Computed values

## ScHfP2 (R-3m), (10-10) surface, 4.2 Å film
HSE06 results
density of states within about 0.2 eV of the Fermi level: 0.342 states/eV per atom

## NbWS4 (Cm, #8)
r2SCAN+D3(BJ) results
density of states within about 0.2 eV of the Fermi level: 0.408 states/eV per atom

## NbS2 (niobium disulfide) (R3m, #160)
PBEsol results
density of states within about 0.2 eV of the Fermi level: 0.661 states/eV per atom

## CoGaGe (P4/nmm, #129)
PBEsol results
density of states within about 0.2 eV of the Fermi level: 0.411 states/eV per atom
spin polarisation near the Fermi level: 23.88 %
largest spin moment on one atom: 0.510 μB

## half-Heusler ScPtSn, (110) face, 11.2 Å thin film
PBEsol results
density of states within about 0.2 eV of the Fermi level: 0.702 states/eV per atom

## Pd8Al (I4/mmm, #139), (001) face, 5.8 Å thin film
vdW-DF results
density of states within about 0.2 eV of the Fermi level: 1.222 states/eV per atom

## Ca2PdCuAl4 (Amm2), (010) surface, 4.2 Å film
HISS results
remark: doubtful
density of states within about 0.2 eV of the Fermi level: 0.417 states/eV per atom

## HfTaC2 (P4/nmm, #129), (100) face, 8.0 Å thin film
HSE06 results
density of states within about 0.2 eV of the Fermi level: 0.224 states/eV per atom